Computed values

gaseous tris(trimethylsilyl)antimony (Sb(SiMe3)3), Sb atom (bonded to 3 Si), isolated molecule by PBEsol ΔSCF on r2SCAN+rVV10 geometries (remark: its lab check passed, but lacked some of these elements) => antimony 3d5/2 core-electron binding energy shift (ΔCEBE) from Sb bonded to 3 H in gaseous SbH₃ -2.50 eV